Simulation summary

## VTi2AlO6 [P1]
r2SCAN+U results
bulk modulus: 215 GPa

## MoCrAl [I4mm]
r²SCAN results
bulk modulus: 159 GPa